Calculated properties

When slip by 1/2[1-10] on (111) in cubic zinc(II) sulfide (ZnS) (F-43m, cubic) (in the shuffle set, under 3% compressive strain along the plane's normal, counting the work against that constant stress) is calculated with HSE06 on r2SCAN geometries (remark: not checked against measurements), the unstable stacking fault energy (relaxed only along the normal) is 962 mJ/m².
We ran RPBE//r2SCAN+rVV10 on the etch step (*Si)2(*SiH)SiH + H2(g) → (*Si)2SiH2 + *SiH2 (H2 breaking the Si-Si dimer bond) on H-terminated Si(100)-(2×1), one H per dimer atom (1.18 nm² cell) (remark: not checked against measurements) and found that its adsorption energy before reaction (negative if bound) is 0.04 eV and its reaction energy (from the separated reactants to the product) is 0.09 eV.
When a H–C defect pair (H_i–C_Si) in beta-trisilicon tetranitride (in its lowest form at each charge) is calculated with HSE06 hybrid DFT (remark: not checked against measurements), the lowest principal value of the elastic dipole (positive if it expands the crystal) (charge -3, Fermi level at the valence band top) is -4.4 eV, the middle principal value of the elastic dipole (positive if it expands the crystal) (charge -3, Fermi level at the valence band top) is 9.9 eV and the highest principal value of the elastic dipole (positive if it expands the crystal) (charge -3, Fermi level at the valence band top) is 19.8 eV.
We ran ωB97X-D3(BJ) on gaseous InOBr⁺ (doublet, rearranged, cation of: bromooxoindium) and found that its In-O distance is 2.438 Å, its In-Br distance is 4.126 Å and its Br-In-O angle is 1 degrees.
We ran r2SCAN meta-GGA on Cd replacing Al in wurtzite aluminium nitride (P63mc, hexagonal) (charge -1) and found that its Bader charge of N (mean over 4 atoms 2.2 Å from the defect's centre) is -2.21 e, its Bader charge of Al (mean over 12 atoms 3.1 Å from the defect's centre) is 2.40 e and its Bader charge of N (one atom 3.1 Å from the defect's centre) is -2.40 e.
When the gas-phase dissociation Ge(hmds) → Ge + hmds (hmds: bis(trimethylsilyl)amido) is calculated with PBE0-D3(BJ)//ωB97X-D3(BJ) (remark: not checked against measurements; an atom's spin-orbit lowering may be too small), the bond dissociation energy at 0 K is 3.73 eV.
When the gas-phase dissociative ionization e⁻ + Mn(OAc)2 → Mn(OAc) + OAc⁺ (rearranged) + 2 e⁻ is calculated with B2GP-PLYP-D3(BJ)//ωB97X-D3(BJ) (remark: not checked against measurements), the thermochemical threshold energy at 0 K is 12.45 eV.
When an O vacancy in amorphous Ga-Zn oxide (Ga:Zn = 1:5) (28 sampled sites that can trap electrons, Fermi level at the conduction band minimum) is calculated with DD-PBE0 (remark: a learned potential made the glass; not checked against measurements), the share of sites whose stable charge is 0 is 100 %.
When a vacancy–F defect pair (Vac_Si–F_C) in 4H-carborundum (4H polytype, charge -1, Cs symmetry) is calculated with r2SCAN meta-GGA, the mean distance from F to 2 Si neighbours (for the defect's F) is 1.905 Å and the net spin moment is 0 μB.
We ran r2SCAN+rVV10 on the band of the Si-H stretch of SiH bonded to two Ge and Si (one mode per cell) at the reacting site after the step SiH2Cl2(g) → SiHCl2* + H* (at the two atoms of one dimer (bare Si and bare Si)) on clean Si0.5Ge0.5(001)-2×1 (2.5 nm² cell) (remark: the product may have lower forms) and found that its harmonic wavenumber is 2160 cm-1, its anharmonic wavenumber (Morse estimate) is 2081 cm-1 and its harmonic wavenumber with D in place of H is 1554 cm-1.
We ran r2SCAN meta-GGA on an O atom (neighbours Ga at 1.83 Å (which has 4 O), Ga at 1.93 Å (5 O), Ga at 1.96 Å (4 O); 1.99 Å from the defect) at an O vacancy (charge +1; the missing O was bonded to 3 Ga; nearest metals Ga at 1.6 Å, Ga at 1.9 Å, Ga at 2.3 Å, Ga at 3.0 Å and Ga at 3.7 Å) in amorphous Ga2O3 (remark: a learned potential made the glass; this form is never the stable one in HSE06) and found that its net s spin on the atom (in its PAW sphere) is 0.007 electrons and its net p spin on the atom (in its PAW sphere) is 0.049 electrons.
We ran HSE06 on r2SCAN geometries on an In atom (neighbours O at 2.15, 2.25, 2.26, 2.39 and 2.45 Å; nearest metal Ga at 3.10 Å; 1.84 Å from the defect) with the most spin in its sphere at an O vacancy (charge +1; the missing O was bonded to 3 In; nearest metals In at 1.8 Å, In at 2.3 Å, In at 2.4 Å, Ga at 2.9 Å and Ga at 3.5 Å) in amorphous InGaZnO4 (cooled at 3 K/ps) (remark: a learned potential made the glass; it may ionize in a larger cell; this form is never the stable one in HSE06) and found that its net s spin on the atom (in its PAW sphere) is 0.164 electrons, its net p spin on the atom (in its PAW sphere) is 0.051 electrons and its net d spin on the atom (in its PAW sphere) is 0.005 electrons.
We ran PBE0-D3(BJ)/SMD//B3LYP-D4 with no outer waters on the aqueous conversion of [TeO(C2H4NO2)(OH)4]⁻ (octahedral, singlet, ligand bound by 1 amine N) to [TeO2(C2H4NO2)(OH)2]⁻ (octahedral, singlet, ligand bound by 1 amine N and 1 carboxyl O) (balanced by liquid water; ligand, in any protonation state: glycinate) (remark: not checked against measurements) and found that its standard Gibbs energy change at 25 °C is 8.3 kJ/mol.
When the jump of one solute Re atom into a neighboring Rh vacancy in cubic metallic rhodium (Rh) (Fm-3m, cubic) (2.69 Å jump with fractional vector 0, 0.5, 0.5) is calculated with r2SCAN meta-GGA (remark: not checked against measurements; not relaxed in its magnetic state), the energy barrier is 2.71 eV.
When one CO molecule in organosilicate glass (SiCOH) with two methyl groups to three Si (modelled as Si27C18O45H54) (at one cell's lowest site, centred 2.99 Å from the nearest atom of the undisturbed glass, closest contact C to H 2.83 Å) is calculated with rev-vdW-DF2 on r2SCAN+rVV10 geometries (remark: not checked against measurements; the glass is a bond-switching model), the solution energy (from the free gas, negative if bound) is -0.28 eV.
When a 5-atom Al cluster on Ru(0001), with a full layer of H in fcc hollows (unreacted with the surface) is calculated with RPBE (remark: the same calculation in r2SCAN+rVV10 missed its lab check; a larger cell may hold a lower, longer shape; rests on an intact structure that is metastable against reacting with the surface), the energy of the heaped or upright form less the flat-lying form is 0.17 eV.
When gaseous Sn(SiCl3)Cl3 (name: trichloro(trichlorosilyl)tin) is calculated with ωB97M-V//ωB97X-D3(BJ), the root-mean-square radius of the extra electron's orbital in the relaxed anion is 2.5 Å.
We ran r2SCAN+rVV10 on a shorted capacitor of polar (Pca21) HfO2 (001) between RuAl(110) electrodes (8 cation planes thick, CsCl-type RuAl strained to fit the film, abrupt single-domain model, polarization counted from cubic fluorite) (remark: not checked against measurements) and found that its out-of-plane electric field in the film (negative if it opposes the polarization) is 2.6 MV/cm.
We ran r2SCAN + T-matrix and Boltzmann transport on a substitutional Sb impurity in cubic diamond (carbon) (neutral, 1 unpaired electron) (remark: this method missed its lab check; leaves out scattering by the defect's spin or reorientation; rough, as its electronic state depends on the k-points; the force constants are rough; sensitive to a small gap between the defect's levels) and found that its threshold defect concentration (lowering the lattice thermal conductivity at 300 K by 10%) is 9.2e+17 cm⁻³ and its threshold defect concentration (lowering the lattice thermal conductivity at 300 K by 50%) is 1.4e+19 cm⁻³.
We ran r2SCAN meta-GGA on an O vacancy holding one H (charge 0; as H on metal; the missing O was bonded to 1 In, 1 Ga and 1 Zn; nearest metals Ga at 1.9 Å, In at 2.0 Å, Zn at 2.3 Å, In at 2.8 Å and Ga at 3.0 Å) in In-Ga-Zn oxide (amorphous, 3:2:1 metal atomic ratio) (remark: not checked against measurements; a learned potential made the glass; it may ionize in a larger cell; this form is never the stable one in HSE06) and found that its standard deviation of the whole ESR pattern from In, Ga and H hyperfine splittings is 483.0 mT, its standard deviation of the whole ESR pattern from In, Ga and H hyperfine splittings (without the nucleus that adds most) is 93.7 mT and its participation ratio of the spin (as a share of a cell of about 170 atoms) is 0.041.
When antipolar orthorhombic Pbca ZrO2 with a bismuth cation fraction of 18.8% and a compensating oxygen-vacancy concentration of 4.69% of O sites (stress-free, one quasi-random Zr26Bi6O61 cell) is calculated with r2SCAN meta-GGA (remark: not checked against measurements), the shortest edge of the pseudocubic cell is 5.095 Å, the middle edge of the pseudocubic cell is 5.194 Å and the longest edge of the pseudocubic cell is 5.353 Å.
When gaseous WOS⁻ (quartet, anion of: oxosulfidotungsten) is calculated with ωB97X-D3(BJ), the zero-point energy is 0.099 eV.
When an O atom (bonded to 4 Zn; 3.64 Å from the defect) at an O vacancy holding one H (charge +1; as H on metal; the missing O was bonded to 4 Zn; nearest metals Zn at 2.1 Å, Zn at 2.3 Å, Zn at 2.4 Å, Zn at 2.6 Å and Zn at 3.3 Å) in amorphous In-Ga-Zn oxide (In:Ga:Zn = 1:1:4) is calculated with HSE06 on r2SCAN geometries (remark: such values missed their lab check; a learned potential made the glass; includes a lasting rearrangement of the glass), the quadrupole coupling C_Q of ¹⁷O is 1.16 MHz.
When gaseous GeMe (name: methylgermanium) is calculated with ωB97M-V//ωB97X-D3(BJ) (remark: not checked against measurements), the vertical ionization energy is 6.97 eV, the adiabatic ionization energy is 6.90 eV, the vertical electron affinity is 0.65 eV, the adiabatic electron affinity is 0.71 eV and the anion vertical detachment energy is 0.76 eV.